crystal & space group & system & functional & result \\
\hline
Mg$_3$Y$_3$ZnSi$_2$ (magnesium yttrium zinc silicide) & No. 189 & - & GGA-PBEsol & elastic constant C$_{33}$ 121.3 GPa; elastic constant C$_{44}$ 74.07 GPa; ν$_H$ 0.199; longitudinal sound velocity v$_l$ (polycrystalline) 5.969 km s⁻¹; transverse elastic wave velocity in the polycrystal 3.659 km s⁻¹; Debye temperature derived from elastic moduli 436.1 K \\
LiAg$_2$SbS$_4$ & No. 82 & - & SOGGA11 & elastic constant C$_{33}$ 40.47 GPa; elastic constant C$_{44}$ 17.13 GPa; ν$_H$ 0.277; longitudinal sound velocity v$_l$ (polycrystalline) 3.472 km s⁻¹; transverse elastic wave velocity in the polycrystal 1.927 km s⁻¹; Debye temperature derived from elastic moduli 216.5 K \\
HfZrTiN$_3$ (hafnium zirconium titanium nitride) & No. 156 & - & GGA-PBEsol & elastic constant C$_{33}$ 456.2 GPa; elastic constant C$_{44}$ 206.6 GPa; orientationally averaged unscreened plasma frequency 7.005 eV; bare in-plane plasma frequency ω$_p$,ab 6.974 eV; ħω_p,c 7.068 eV; bulk resistivity × MFP, directional mean 8.179 10⁻¹⁶ Ω m² \\
YHfB$_4$ (yttrium hafnium boride) & No. 191 & superlattice with 1/1 periodicity & HSE06 hybrid DFT & elastic constant C$_{33}$ 413.8 GPa; elastic constant C$_{44}$ 220.2 GPa; ν$_H$ 0.120; longitudinal sound velocity v$_l$ (polycrystalline) 7.930 km s⁻¹; transverse elastic wave velocity in the polycrystal 5.212 km s⁻¹; Debye temperature derived from elastic moduli 767.7 K \\
Hf-Ti-Mn compound Hf$_2$Ti$_3$Mn & No. 166 & - & HSE06 hybrid DFT & elastic constant C$_{33}$ 218.7 GPa; elastic constant C$_{44}$ 39.25 GPa; ν$_H$ 0.318; longitudinal sound velocity v$_l$ (polycrystalline) 4.779 km s⁻¹; transverse elastic wave velocity in the polycrystal 2.468 km s⁻¹; Debye temperature derived from elastic moduli 317.6 K \\
VNbC$_2$ (vanadium niobium carbide) & No. 141 & - & GGA-PBEsol & elastic constant C$_{33}$ 689.4 GPa; elastic constant C$_{44}$ 173.9 GPa; ν$_H$ 0.230; longitudinal sound velocity v$_l$ (polycrystalline) 9.237 km s⁻¹; transverse elastic wave velocity in the polycrystal 5.472 km s⁻¹; Debye temperature derived from elastic moduli 838.2 K \\
TiRuGa & P-62m & - & GGA-PBEsol & elastic constant C$_{33}$ 258.4 GPa; elastic constant C$_{44}$ 117.2 GPa; ν$_H$ 0.303; longitudinal sound velocity v$_l$ (polycrystalline) 6.092 km s⁻¹; transverse elastic wave velocity in the polycrystal 3.236 km s⁻¹; Debye temperature derived from elastic moduli 442.3 K \\
Ni-Ru-Cu compound NiRu$_3$Cu$_8$ & No. 164 & - & GGA-PBEsol & elastic constant C$_{33}$ 347.9 GPa; elastic constant C$_{44}$ 69.08 GPa; ν$_H$ 0.321; longitudinal sound velocity v$_l$ (polycrystalline) 5.681 km s⁻¹; transverse elastic wave velocity in the polycrystal 2.915 km s⁻¹; Debye temperature derived from elastic moduli 426.0 K \\
In$_3$B$_2$AsSb$_4$ & No. 160 & - & GGA-PBEsol & elastic constant C$_{33}$ 125.2 GPa; elastic constant C$_{44}$ 22.26 GPa; ν$_H$ 0.303; Vickers hardness predicted by an empirical model 3.830 GPa; longitudinal sound velocity v$_l$ (polycrystalline) 3.909 km s⁻¹; transverse elastic wave velocity in the polycrystal 2.077 km s⁻¹ \\
Ba2SbBr & P4/mmm & - & AM05 & elastic constant C$_{33}$ 94.87 GPa; elastic constant C$_{44}$ 8.75 GPa; ν$_H$ 0.260; longitudinal sound velocity v$_l$ (polycrystalline) 3.203 km s⁻¹; transverse elastic wave velocity in the polycrystal 1.823 km s⁻¹; Debye temperature derived from elastic moduli 175.5 K \\
CaGeSeO$_6$ & No. 149 & - & DFT-LDA & elastic constant C$_{33}$ 152.0 GPa; elastic constant C$_{44}$ 56.99 GPa; ν$_H$ 0.273; longitudinal sound velocity v$_l$ (polycrystalline) 6.897 km s⁻¹; transverse elastic wave velocity in the polycrystal 3.853 km s⁻¹; Debye temperature derived from elastic moduli 568.3 K \\
LiZn$_2$ScSe$_4$ (lithium zinc scandium selenide) & No. 121 & - & GGA-PBEsol & elastic constant C$_{33}$ 66.46 GPa; elastic constant C$_{44}$ 14.46 GPa; ν$_H$ 0.368; longitudinal sound velocity v$_l$ (polycrystalline) 3.900 km s⁻¹; transverse elastic wave velocity in the polycrystal 1.781 km s⁻¹; Debye temperature derived from elastic moduli 207.7 K \\
Zr-In compound Zr$_2$In & No. 194 & - & HSE06 hybrid DFT & elastic constant C$_{33}$ 209.9 GPa; elastic constant C$_{44}$ 53.11 GPa; ν$_H$ 0.287; longitudinal sound velocity v$_l$ (polycrystalline) 4.876 km s⁻¹; transverse elastic wave velocity in the polycrystal 2.666 km s⁻¹; Debye temperature derived from elastic moduli 314.6 K \\
ZnAlBO$_4$ & No. 82 & - & GGA-PBEsol & elastic constant C$_{33}$ 184.9 GPa; elastic constant C$_{44}$ 82.12 GPa; ν$_H$ 0.312; longitudinal sound velocity v$_l$ (polycrystalline) 7.839 km s⁻¹; transverse elastic wave velocity in the polycrystal 4.096 km s⁻¹; Debye temperature derived from elastic moduli 630.7 K \\
Ru-Ir-Ni-Al compound RuIrNiAl$_3$ & No. 156 & - & GGA-PBEsol & elastic constant C$_{33}$ 395.2 GPa; elastic constant C$_{44}$ 74.86 GPa; orientationally averaged unscreened plasma frequency 4.613 eV; bare in-plane plasma frequency ω$_p$,ab 4.623 eV; ħω_p,c 4.593 eV; bulk resistivity × MFP, directional mean 13.55 10⁻¹⁶ Ω m² \\
Hf-Ti-Zn compound HfTi$_2$Zn$_3$ & No. 164 & - & GGA-PBEsol & elastic constant C$_{33}$ 257.0 GPa; elastic constant C$_{44}$ 46.93 GPa; ν$_H$ 0.314; longitudinal sound velocity v$_l$ (polycrystalline) 4.905 km s⁻¹; transverse elastic wave velocity in the polycrystal 2.556 km s⁻¹; Debye temperature derived from elastic moduli 339.9 K \\
ZrTiSi & P4/nmm & - & GGA-PBEsol & elastic constant C$_{33}$ 300.3 GPa; elastic constant C$_{44}$ 88.49 GPa; orientationally averaged unscreened plasma frequency 3.717 eV; bare in-plane plasma frequency ω$_p$,ab 4.088 eV; ħω_p,c 2.830 eV; bulk resistivity × MFP, directional mean 12.00 10⁻¹⁶ Ω m² \\
Na$_2$GeTeO$_6$ & No. 148 & - & CAM-B3LYP+SOC & elastic constant C$_{33}$ 332.3 GPa; elastic constant C$_{44}$ 71.29 GPa; ν$_H$ 0.280; longitudinal sound velocity v$_l$ (polycrystalline) 7.569 km s⁻¹; transverse elastic wave velocity in the polycrystal 4.183 km s⁻¹; Debye temperature derived from elastic moduli 637.9 K \\
Sc4Au6LiCu & I4mm & - & GGA-PBEsol & elastic constant C$_{33}$ 218.7 GPa; elastic constant C$_{44}$ 47.55 GPa; ν$_H$ 0.325; longitudinal sound velocity v$_l$ (polycrystalline) 3.953 km s⁻¹; transverse elastic wave velocity in the polycrystal 2.011 km s⁻¹; Debye temperature derived from elastic moduli 259.4 K \\
Be4GeSn & R-3m & - & GGA-PBEsol & elastic constant C$_{33}$ 130.8 GPa; elastic constant C$_{44}$ 10.68 GPa; ν$_H$ 0.403; longitudinal sound velocity v$_l$ (polycrystalline) 4.989 km s⁻¹; transverse elastic wave velocity in the polycrystal 2.014 km s⁻¹; Debye temperature derived from elastic moduli 280.1 K \\
Sc$_4$O$_2$SbTe & No. 187 & - & GGA-PBEsol & elastic constant C$_{33}$ 198.5 GPa; elastic constant C$_{44}$ 84.87 GPa; ν$_H$ 0.305; longitudinal sound velocity v$_l$ (polycrystalline) 5.545 km s⁻¹; transverse elastic wave velocity in the polycrystal 2.939 km s⁻¹; Debye temperature derived from elastic moduli 384.7 K \\
Mg$_4$IrCuGe$_2$ (magnesium iridium copper germanide) & No. 187 & - & GGA-PBEsol & elastic constant C$_{33}$ 136.0 GPa; elastic constant C$_{44}$ 46.73 GPa; ν$_H$ 0.261; longitudinal sound velocity v$_l$ (polycrystalline) 5.029 km s⁻¹; transverse elastic wave velocity in the polycrystal 2.861 km s⁻¹; Debye temperature derived from elastic moduli 367.4 K \\
Cr-Mg compound Cr$_4$Mg & No. 87 & - & GGA-PBEsol & elastic constant C$_{33}$ 368.9 GPa; elastic constant C$_{44}$ 38.89 GPa; ν$_H$ 0.365; longitudinal sound velocity v$_l$ (polycrystalline) 6.477 km s⁻¹; transverse elastic wave velocity in the polycrystal 2.984 km s⁻¹; Debye temperature derived from elastic moduli 433.9 K \\
Mg$_3$Pt$_2$ZnSi$_2$ (magnesium platinum zinc silicide) & No. 156 & - & GGA-PBEsol & elastic constant C$_{33}$ 185.1 GPa; elastic constant C$_{44}$ 47.91 GPa; ν$_H$ 0.280; longitudinal sound velocity v$_l$ (polycrystalline) 5.076 km s⁻¹; transverse elastic wave velocity in the polycrystal 2.805 km s⁻¹; Debye temperature derived from elastic moduli 367.8 K \\
RhNiSi$_4$ (rhodium nickel silicide) & No. 166 & - & HSE06 hybrid DFT & elastic constant C$_{33}$ 278.6 GPa; elastic constant C$_{44}$ 50.15 GPa; ν$_H$ 0.370; longitudinal sound velocity v$_l$ (polycrystalline) 6.633 km s⁻¹; transverse elastic wave velocity in the polycrystal 3.013 km s⁻¹; Debye temperature derived from elastic moduli 421.0 K \\
Fe-Pd-Pt compound FePdPt$_2$ & No. 123 & - & HSE06 hybrid DFT & elastic constant C$_{33}$ 308.6 GPa; elastic constant C$_{44}$ 115.4 GPa; highest spin magnetic moment among all atomic sites 3.835 μB; ν$_H$ 0.320; longitudinal sound velocity v$_l$ (polycrystalline) 4.723 km s⁻¹; transverse elastic wave velocity in the polycrystal 2.429 km s⁻¹ \\
Ir3Ga & I4/mcm & - & r2SCAN meta-GGA & elastic constant C$_{33}$ 448.8 GPa; elastic constant C$_{44}$ 114.8 GPa; ν$_H$ 0.336; longitudinal sound velocity v$_l$ (polycrystalline) 4.889 km s⁻¹; transverse elastic wave velocity in the polycrystal 2.430 km s⁻¹; Debye temperature derived from elastic moduli 334.6 K \\
SrAgO$_2$ (strontium silver oxide) & No. 123 & - & HISS & elastic constant C$_{33}$ 150.1 GPa; elastic constant C$_{44}$ 27.55 GPa; ν$_H$ 0.285; longitudinal sound velocity v$_l$ (polycrystalline) 5.341 km s⁻¹; transverse elastic wave velocity in the polycrystal 2.927 km s⁻¹; Debye temperature derived from elastic moduli 397.2 K \\
Zr-Pd-Bi compound Zr$_2$PdBi$_3$ & No. 115 & - & GGA-PBEsol & elastic constant C$_{33}$ 151.2 GPa; elastic constant C$_{44}$ 19.52 GPa; ν$_H$ 0.362; longitudinal sound velocity v$_l$ (polycrystalline) 3.558 km s⁻¹; transverse elastic wave velocity in the polycrystal 1.657 km s⁻¹; Debye temperature derived from elastic moduli 193.9 K \\
LaPd$_3$Si (lanthanum palladium silicide) & No. 99 & - & GGA-PBEsol & elastic constant C$_{33}$ 193.2 GPa; elastic constant C$_{44}$ 52.97 GPa; orientationally averaged unscreened plasma frequency 4.147 eV; bare in-plane plasma frequency ω$_p$,ab 3.598 eV; ħω_p,c 5.071 eV; bulk resistivity × MFP, directional mean 15.31 10⁻¹⁶ Ω m² \\
In$_2$Ga$_2$PSb$_3$ & No. 160 & - & GGA-PBEsol & elastic constant C$_{33}$ 103.4 GPa; elastic constant C$_{44}$ 23.57 GPa; ν$_H$ 0.278; Vickers hardness predicted by an empirical model 4.063 GPa; longitudinal sound velocity v$_l$ (polycrystalline) 4.007 km s⁻¹; transverse elastic wave velocity in the polycrystal 2.222 km s⁻¹ \\
BAl4As4Sb & I-4m2 & - & GGA-PBEsol & elastic constant C$_{33}$ 125.1 GPa; elastic constant C$_{44}$ 48.34 GPa; ν$_H$ 0.269; Vickers hardness predicted by an empirical model 6.113 GPa; longitudinal sound velocity v$_l$ (polycrystalline) 5.609 km s⁻¹; transverse elastic wave velocity in the polycrystal 3.152 km s⁻¹ \\